Computed values

Within r²SCAN, PrMg12 (space group I4/mmm) is found to have a reflectance (450 nm) of 80 %, a reflectance (550 nm) of 78 %, a reflectance (633 nm) of 79 % and a reflectance (650 nm) of 78 %.

Within r²SCAN, orthorhombic Pd₂AcF₈ (space group Immm) is found to have a reflectance (450 nm) of 29 %, a reflectance (550 nm) of 26 %, a reflectance (633 nm) of 41 % and a reflectance (650 nm) of 39 %.

Within r²SCAN, monoclinic GaZn₁₁Sr (space group C2/m) is found to have a reflectance (450 nm) of 77 %, a reflectance (550 nm) of 77 %, a reflectance (633 nm) of 76 % and a reflectance (650 nm) of 76 %.

Ta2NbRh9 (space group P4/mmm) was studied in r²SCAN, where its reflectance (450 nm) equals 63 %, its reflectance (550 nm) equals 62 %, its reflectance (633 nm) equals 63 % and its reflectance (650 nm) equals 62 %.

Within r²SCAN, orthorhombic Sn₂PtIr (space group Pmma) is found to have a reflectance (450 nm) of 50 %, a reflectance (550 nm) of 54 %, a reflectance (633 nm) of 54 % and a reflectance (650 nm) of 54 %.

tetragonal SnPt₃Y (space group I4mm) was studied in r²SCAN, where its reflectance (450 nm) equals 53 %, its reflectance (550 nm) equals 55 %, its reflectance (633 nm) equals 55 % and its reflectance (650 nm) equals 55 %.

cubic Al₃Tm (space group Pm3̄m) was studied in r²SCAN, where its reflectance (450 nm) equals 64 %, its reflectance (550 nm) equals 62 %, its reflectance (633 nm) equals 60 % and its reflectance (650 nm) equals 60 %.

tetragonal Zn₃Rh₄Hf (space group P4/mmm) was studied in r²SCAN, where its reflectance (450 nm) equals 51 %, its reflectance (550 nm) equals 53 %, its reflectance (633 nm) equals 49 % and its reflectance (650 nm) equals 49 %.

Within r²SCAN, orthorhombic SnTi₃ (space group Pmmn) is found to have a reflectance (450 nm) of 50 %, a reflectance (550 nm) of 51 %, a reflectance (633 nm) of 53 % and a reflectance (650 nm) of 54 %.

CaCuAuGa2 (space group I-4m2) was studied in r²SCAN, where its reflectance (450 nm) equals 54 %, its reflectance (550 nm) equals 70 %, its reflectance (633 nm) equals 72 % and its reflectance (650 nm) equals 71 %.

tetragonal Pt₄Mg₅Ge (space group P4/mmm) was studied in r²SCAN, where its reflectance (450 nm) equals 70 %, its reflectance (550 nm) equals 77 %, its reflectance (633 nm) equals 78 % and its reflectance (650 nm) equals 78 %.

Within r2SCAN+rVV10, tetragonal NdSb (neodymium monoantimonide) (space group P4/mmm) is found to have a reflectance (450 nm) of 50 %, a reflectance (550 nm) of 48 %, a reflectance (633 nm) of 48 % and a reflectance (650 nm) of 49 %.